{"formula": "hydroxylated m-HfO₂(1̄11) termination (per nm²: 2.3 terminal OH, 2.3 μ-OH, 2.3 H₂O)", "case": "Cl atom (in Cl4Si2; bonded to Si; one of 4 alike) of reacted Si2Cl6 (split into Cl4Si2 (on O) and 2 × Cl (on Hf)), 0.76 nm⁻² coverage", "xc": "r²SCAN ΔSCF on r²SCAN+rVV10 geometries", "remark": "not checked against measurements; other products may be lower", "chemical shift ΔEb of the chlorine 2p3/2 binding energy relative to chlorine bonded to silicon in Si₂Cl₆ vapour [eV]": -1.95, "initial-state contribution to the chlorine 2p3/2 chemical shift from chlorine bonded to silicon in Si₂Cl₆ vapour [eV]": -1.01, "core-hole screening part of the Cl 2p3/2 CLS relative to Cl bonded to Si in an isolated Si₂Cl₆ molecule [eV]": -0.94}